First-principles data

formula  space group  system  functional  remark  result
AlN(0001), with NH2 on three in four of the top Al atoms and NH3 on the rest  -  band of the antisymmetric N-H stretch of weakly hydrogen-bonded NH2 bonded to Al (6 modes per cell), 1.0 nm² cell  r²SCAN+rVV10  the slab has an unscreened polarization field  harmonic vibrational frequency of the band's lowest mode 3576 cm^-1; upper end of the band's harmonic frequency range 3589 cm^-1
reaction GeH₂(NH₃)(g) + e⁻ → GeH₂⁻(g) + NH₃⁺(g) + e⁻  -  -  r²SCAN-D4//ωB97X-D3(BJ)  not checked against measurements  thermodynamic threshold (T = 0 K) 9.66 eV
interstitial O at the asymmetric 70° grain boundary (10 -6 -4 1)/(8 -6 -2 -9) in hcp Ru  -  site ranked 1 of 137 from the most stable by a learned potential, 0.99 solute atoms per nm²  DFT-r2SCAN  -  minimum O-Ru distance 1.98 angstrom; QTAIM (Bader) atomic charge of the O solute -0.99 e; Voronoi volume of the O solute 12.3 Å³
an isolated pair of neutral Al and Xe atoms  -  lowest electronic state found, relative to the separate atoms  scalar-relativistic PBE0  not checked against measurements  interaction potential at an internuclear distance of 2 Å 4.749 eV; interaction potential at an internuclear distance of 2.2 Å 2.444 eV; interaction potential at an internuclear distance of 2.4 Å 1.246 eV; interaction potential at an internuclear distance of 2.6 Å 0.614 eV; interaction potential at an internuclear distance of 2.8 Å 0.280 eV; interaction potential at an internuclear distance of 3 Å 0.106 eV
amorphous indium zinc oxide with an atomic In:Zn ratio of 1:3  -  O atom (bonded to 4 Zn; 3.86 Å from the defect) at interstitial H (charge -1; as a hydroxyl; nearest metals Zn at 2.2 Å, In at 2.4 Å, Zn at 2.5 Å, In at 2.6 Å and Zn at 2.6 Å)  DFT-r2SCAN  such values missed their lab check; a learned potential made the glass; it may ionize in a larger cell; metals trap two of the electrons, and in HSE06 such forms are almost never as stable as charge +1; includes a lasting rearrangement of the glass  C_Q(¹⁷O) 2.74 MHz; electric field gradient asymmetry parameter 0.41
Cu  #225  Cu-site Ti at the energy barrier top for 1/2[11̄0] shear on (110)  DFT-r2SCAN  not checked against measurements; the reference site may not be converged  segregation energy at the site closest to the fault plane (negative = bound) -0.010 eV; segregation energy at the lowest-energy site near the fault (negative = bound) -0.109 eV
LuAuIn  #189  r2SCAN structure  PBEsol + Boltzmann transport with a constant mean free path  not checked against measurements  transverse orbital magnetoresistance Δρ/ρ at Bλ = 100 T nm (averaged over three axes) 1.4 %; transverse orbital magnetoresistance Δρ/ρ at Bλ = 1000 T nm (averaged over three axes) 34 %; relative resistivity change from orbital motion in a longitudinal magnetic field, averaged over three axes at Bℓ = 100 T nm 0.68 %; relative resistivity change from orbital motion in a longitudinal magnetic field, averaged over three axes at Bℓ = 1000 T nm 13 %
anatase TiO₂ (001) (bulk I41/amd, free-standing slab, 5 cation layers)  -  bare  one-shot HSE06 on r²SCAN+rVV10 orbitals and geometries  not checked against measurements  surface energy γ (mean of both faces) 1.08 J m⁻²
InAl₇N₈  #8  Moᵢ center, an ordered alloy  r²SCAN with HSE06 band edges  a lower state may be missing; an unsure finite-size correction; such peaks were too low in GaN  emission peak energy for radiative electron capture in charge state +3 2.07 eV
fluorinated wurtzite ZnO(10-10), with 11.9 F per nm²  -  ligand transfer F* + AlCl(CH3)2 → Cl* + AlF(CH3)2, which hands Cl to a top Zn atom (originally bonded to 4 F and 1 O; already with 1 Cl in place of as many F), 1.34 nm² cell  transition-state theory on r²SCAN+rVV10  this method missed its lab check on barriers; a higher saddle may lie on the way; a lower path may exist; the products lie above the transition state; the surface is metastable, as it has a lower form  log10 of the rate coefficient in s⁻¹ for crossing the activation barrier from the adsorbed state, 150 °C 10.9; log10 of the rate coefficient in s⁻¹ for crossing the activation barrier from the adsorbed state, 250 °C 11.3; log10 of the rate coefficient in s⁻¹ for crossing the activation barrier from the adsorbed state, 350 °C 11.5
bare Mo(110)  -  reaction MoO2Cl2 → MoO2Cl* + Cl* at a full inhibitor layer of trimethoxy(propyl)silane (bound by Si(nPr)(OMe)3 → SiC5H13O2* + CH2O* + ½ H2; 2.0 per nm²), less one molecule per cell,, 1.54 nm² cell  r²SCAN+rVV10  an unconfirmed saddle  reacting Mo-Cl distance at the transition state (shorter of two) 2.64 angstrom; max of the two reacting Mo-Cl distances at the TS 3.04 angstrom; transition-state Mo–Mo separation at the reaction centre 2.91 angstrom
F⁻-induced Ge–H bond scission in the SiGe model cluster GeH(SiH₃)F–H in water  -  3 further explicit waters, etchant at 1 mol/L, associative path  ωB97M-V/SMD//B3LYP-D4  this method missed its lab check; ωB97M-V's barriers for Ge and SiGe are far above those from measured etch rates  gas-phase electronic component of the free-energy barrier at 25 °C 68.4 kJ/mol; continuum solvation correction ΔΔG_solv to the free-energy barrier at 25 °C 29.9 kJ/mol; ZPE correction to the activation free energy at 25 °C -7.7 kJ/mol; thermal enthalpy correction to ΔG‡ (excluding ZPE) at 25 °C -2.4 kJ/mol; contribution of the entropy of activation to ΔG‡ at 25 °C (−TΔS‡) 57.8 kJ/mol
product complex of the gas-phase protolysis Rh(EtCp)(CO)2 + HI → RhI(CO)2 + EtCpH  -  singlet; EtCpH: 1-ethylcyclopentadiene  PBE0-D3(BJ)//ωB97X-D3(BJ)  not checked against measurements  ΔH(298 K) relative to separated reactants -57.4 kJ/mol
amorphous Al2O3 with 7.2 OH per nm²  -  reaction [C2F3O2]* + MoO2Cl2 → Cl* + [C2F3O2]MoO2Cl* at a full inhibitor layer of CF3COOH (bound by CF3COOH + OH* → C2O2F3* + H2O; 3.6 per nm²), less one molecule per cell,, 1.11 nm² cell  rev-vdW-DF2//r²SCAN+rVV10  not checked against measurements; one patch of a glass that a learned potential made; the slab has a lower form  E_TS − E(separated reactants) 0.67 eV; activation energy from the adsorbed state 1.58 eV
gaseous ReMe3  -  name: trimethylrhenium  CCSD(T)//ωB97X-D3(BJ)  -  ionisation energy (vertical) 6.58 eV
ligand exchange between [Ge(OH)₅]⁻ and C₂H₄O₂ yielding [Ge(C₂H₃O₂)(OH)₄]⁻ and H₂O in aqueous solution  -  ligand, in any protonation state: acetate  ωB97M-V/SMD//B3LYP-D4 with 12 explicit outer waters  not checked against measurements, and ωB97M-V/SMD's mean absolute error on binding constants is 1.8 log units  decimal logarithm of the equilibrium constant K at 25 °C 4.1; standard reaction Gibbs energy at 25 °C -23.4 kJ/mol